(110) V5Se4 surface (I4/m), 6.5 Å thin film by PBEsol+DMFT => highest long-lived on-site d-electron moment in the paramagnetic (PM) phase 1.278 Bohr magnetons, largest instantaneous d-electron local moment 2.237 Bohr magnetons, quasiparticle mass enhancement 1/Z 2.188
(100) Li2BaAs2 surface (I4/mmm), 13.5 Å thin film by DFT-r2SCAN => valence band maximum below the vacuum level 2.94 eV
Pt2Pd5 (C2/m), neutral Pd vacancy (next to 6 Pd and 6 Pt), 28-atom cell, Pd-rich by DFT-r2SCAN => formation energy 1.12 eV
Ag4Cu2Al7In (Cm), far pair by SOGGA11 => electronic DOS in a window of about ±0.4 eV centered on the Fermi energy 0.344 states/eV per atom